Calculated properties

Ti4CoRh in P4/mmm by DFT-r2SCAN => number of electrons in occupied 3d states per Ti atom 2.9, occupied Ti 3d band center relative to the Fermi level -1.54 eV, number of electrons in occupied 3d states per Co atom 7.8, occupied Co 3d band center relative to the Fermi level -2.37 eV, number of electrons in occupied 4d states per Rh atom 8.3, occupied Rh 4d band center relative to the Fermi level -3.41 eV
RhInBi in F-43m by DFT-r2SCAN => volume per atom 22.8 Å3/atom
C2H6N6O2 in Cc by r2SCAN+rVV10 => C11 20.1 GPa, C12 18.9 GPa, C13 18.9 GPa, C22 60.4 GPa, C23 26.0 GPa, C33 49.0 GPa
ScPuO4 in R-3m by r2SCAN+U => volume magnetization μ0M 0.50 T
Rb2PdAuO4 in Amm2 by DFT-r2SCAN => magnitude of ms(Pd) with SOC 0.33 μB, net spin moment μS from a spin-orbit calculation 0.99 μB per formula unit
Rb2Pt(CN)4 in Imma by DFT-r2SCAN => valence-band separation Ev1 − Ev2 0.83 eV
Fe4Rh5Cu in P4/mmm by DFT-r2SCAN => ε2^inter(0.5 eV) 15, ε2^inter(0.75 eV) 20, ε2^inter(1 eV) 27, ε2^inter(1.25 eV) 35, ε2^inter(1.5 eV) 31, ε2^inter(2 eV) 32
Na2AgPaTe4 in P2/m by r2SCAN+rVV10 => valence-band separation Ev1 − Ev2 0.23 eV
C20H14N2O2 in P2_1/c by r2SCAN+rVV10 => volume per atom 9.6 Å3/atom
RhPt3Zn in Cmcm by DFT-r2SCAN => number of electrons in occupied 4d states per Rh atom 8.4, occupied Rh 4d band center relative to the Fermi level -2.55 eV, number of electrons in occupied 5d states per Pt atom 9.0, occupied Pt 5d band center relative to the Fermi level -3.49 eV, number of electrons in occupied 3d states per Zn atom 10, occupied Zn 3d band center relative to the Fermi level -7.21 eV
C6H4AgN5 in P-1 by r2SCAN+rVV10 => formation energy relative to the convex hull 303 meV/atom, atomization energy per atom 5.02 eV atom⁻¹, mass density 2.56 g/cm³
Rb3NaAu2P2 in Pm by r2SCAN+rVV10 => formation energy relative to the convex hull 36 meV/atom, atomization energy per atom 2.81 eV atom⁻¹, mass density 5.34 g/cm³, formation energy per atom including spin-orbit coupling -0.515 eV atom⁻¹
CdH2P2O7 in C2/c by r2SCAN shifted to the HSE06 gap => n (λ = 589 nm, E at 42° to c) 1.58, RI at 589 nm (vibration direction 31° from a) 1.59, real part of the refractive index for E ∥ b at 589 nm 1.65
CoAl6Si2 in P-62m by DFT-r2SCAN => ⟨ε2^inter⟩ (800–2500 nm) 35
Ba2CoSbO6 in I4/mmm by DFT-HSE06 => theoretical energy band gap 2.77 eV
K2CdP2O7 in C2/c by DFT-r2SCAN => electron effective mass 0.53 m_0
NaLi3Np2Se6 in C2/m by DFT-HSE06 => theoretical energy band gap 1.58 eV
Sr2Ni2Ge in C2/c by DFT-r2SCAN => width of the hyperbolic region 0.00 eV, ⟨ε2^inter⟩ (800–2500 nm) 27
La2ZnGa10 in I4/mmm by DFT-r2SCAN => Bader partial charge averaged over La sites 1.49 e, Bader partial charge averaged over Zn sites -0.14 e, Bader partial charge averaged over Ga sites -0.28 e
BaPt3 in R-3m by DFT-r2SCAN => bulk modulus B 88 GPa
PdAl2Cl8 in P2_1/c by r2SCAN+rVV10 => hole mass along the b-axis 5.1 m_0, hole effective mass mh* at 28° from [100] 17 m_0
Lu2Cu2O5 in Pna21 by DFT-r2SCAN => number of electrons in occupied 2p states per O atom 5.0, barycentre of the filled part of the O 2p band referenced to the valence band edge Ev -3.28 eV
Y8PtP3Te4 in R-3m by r2SCAN+rVV10 => DOS at the Fermi level (SOC included) 0.51 per eV per atom
LiClO2 in P4_2/ncm by r2SCAN+rVV10 shifted to the HSE06 gap => refractive index for 589 nm light polarised normal to the c axis 1.71, nc(589 nm) 1.63